Calculations on AlGa3In2P6 (C2) with PET-MAD-S 1.6+D3(BJ) (machine-learned potential) yield a vt (polycrystal) of 3.183 km s⁻¹ and a Debye characteristic temperature from elastic data of 378.1 K.

Calculations on Cd2SiGeAs4 (I-4) with PET-MAD-S 1.6+D3(BJ) (machine-learned potential) yield a vt (polycrystal) of 2.420 km s⁻¹ and a Debye characteristic temperature from elastic data of 277.9 K.

Calculations on MgZnHf4N6I2 (I4/mmm) with PET-OMat-S (machine-learned potential) yield a vt (polycrystal) of 2.530 km s⁻¹ and a Debye characteristic temperature from elastic data of 339.2 K.

Calculations on CuNiIrRu (Pmm2) with DFT-PBE yield a vt (polycrystal) of 2.871 km s⁻¹ and a Debye characteristic temperature from elastic data of 406.7 K.

Calculations on SnSi7 (P-43m) with GFN1-xTB (tight binding) yield a vt (polycrystal) of 3.726 km s⁻¹ and a Debye characteristic temperature from elastic data of 435.9 K.

Calculations on ZrRbCsF6 (P3m1) with PW91 yield a vt (polycrystal) of 1.758 km s⁻¹ and a Debye characteristic temperature from elastic data of 220.5 K.

With PET-OMAD-S (machine-learned potential), we obtain for InZrHf6N8 (Fm-3m) a vt (polycrystal) of 3.369 km s⁻¹ and a Debye characteristic temperature from elastic data of 493.1 K.

Calculations on Ti3YO6 (R3) with SevenNet-l3i5 (machine-learned potential) yield a vt (polycrystal) of 3.101 km s⁻¹ and a Debye characteristic temperature from elastic data of 460.9 K.

With Stillinger-Weber (force field), we obtain for Cd4Zn2Te3S3 (C2) a vt (polycrystal) of 2.303 km s⁻¹ and a Debye characteristic temperature from elastic data of 253.7 K.

With DFT-PBEsol, we obtain for CsPbBr2Cl (P4/mmm) a vt (polycrystal) of 1.414 km s⁻¹ and a Debye characteristic temperature from elastic data of 139.1 K.

With PET-OMat-S (machine-learned potential), we obtain for RhRu3 (Imm2) a vt (polycrystal) of 3.602 km s⁻¹ and a Debye characteristic temperature from elastic data of 497.0 K.

With DFT-r2SCAN, we obtain for HfGeO4 (Cmmm) a vt (polycrystal) of 3.933 km s⁻¹ and a Debye characteristic temperature from elastic data of 587.5 K.

With PET-OMat-S+D3(BJ) (machine-learned potential), we obtain for Mg2Cd2HgTe2Se3 (P1) a vt (polycrystal) of 1.554 km s⁻¹ and a Debye characteristic temperature from elastic data of 167.6 K.

Calculations on Cd4ZnSSe2Te2 (Cm) with Stillinger-Weber (force field) yield a vt (polycrystal) of 2.155 km s⁻¹ and a Debye characteristic temperature from elastic data of 234.9 K.

Calculations on Ta3Nb3C4N2 (C2) with PET-OMat-S (machine-learned potential) yield a vt (polycrystal) of 3.749 km s⁻¹ and a Debye characteristic temperature from elastic data of 541.9 K.

With SevenNet-0 (machine-learned potential), we obtain for CdZn3MgO5 (Cm) a vt (polycrystal) of 2.582 km s⁻¹ and a Debye characteristic temperature from elastic data of 366.5 K.

With PET-MAD-S 1.6+D3(BJ) (machine-learned potential), we obtain for ZnMgCd2Te4 (I-4) a vt (polycrystal) of 1.707 km s⁻¹ and a Debye characteristic temperature from elastic data of 178.9 K.

Calculations on Cd4SeS2Te (Pm) with DFT-PBE yield a vt (polycrystal) of 1.738 km s⁻¹ and a Debye characteristic temperature from elastic data of 188.7 K.

With SevenNet-0 (machine-learned potential), we obtain for Na3AgTa2Sb2O12 (R3) a vt (polycrystal) of 3.380 km s⁻¹ and a Debye characteristic temperature from elastic data of 487.7 K.

Calculations on AlGa3InBP6 (P1) with GFN1-xTB (tight binding) yield a vt (polycrystal) of 3.343 km s⁻¹ and a Debye characteristic temperature from elastic data of 403.9 K.

With PET-MAD-S 1.6 (machine-learned potential), we obtain for W2MoC3 (R32) a vt (polycrystal) of 3.995 km s⁻¹ and a Debye characteristic temperature from elastic data of 601.4 K.

With DFT-PBE, we obtain for Ga2InAlO6 (R3) a vt (polycrystal) of 3.781 km s⁻¹ and a Debye characteristic temperature from elastic data of 575.3 K.

Calculations on Li4ZnCd3As4 (P-43m) with PET-OMAD-S (machine-learned potential) yield a vt (polycrystal) of 2.506 km s⁻¹ and a Debye characteristic temperature from elastic data of 308.2 K.

Calculations on NbNa2SbO6 (R3) with MACE-MPA-0 (machine-learned potential) yield a vt (polycrystal) of 2.799 km s⁻¹ and a Debye characteristic temperature from elastic data of 389.8 K.